First-principles data

With BEEF-vdW on rescaled rev-vdW-DF2 geometries, we obtain for W_Co in CoAl(110) (Al/Co-terminated, site depth 4.1 Å) (remark: the same calculation in rev-vdW-DF2 missed its lab check on pure metals) a substitution energy ΔE_sub (W source: solid W, Co sink: bulk ferromagnetic Co) of 2.97 eV.
Calculations on one Ru atom filling a monovacancy 3.6 Å beneath the Cu(100) surface with rev-vdW-DF2 (remark: this method missed its lab check on pure metals) yield an energy to replace one copper atom with ruthenium using the elemental solids as reservoirs of 1.01 eV and an E_seg (vs. equivalent site 5.4 Å deep, negative when this site is preferred) of 0.04 eV.
With RPBE on rescaled rev-vdW-DF2 geometries, we obtain for one Sn atom filling a monovacancy 1.4 Å beneath the Mo(100) surface (remark: the same calculation in rev-vdW-DF2 missed its lab check on pure metals) a substitutional energy of Sn at the Mo site (reference states: crystalline α-Sn and Mo) of 0.60 eV and an E_seg (vs. equivalent site 4.6 Å deep, negative when this site is preferred) of -0.55 eV.
Calculations on one Mo atom filling a single Al vacancy 4.2 Å beneath the Al/Ni-terminated (110) facet of NiAl with rev-vdW-DF2 (remark: this method missed its lab check on pure metals) yield an energy to replace one aluminum atom with molybdenum using the elemental solids as reservoirs of 2.31 eV.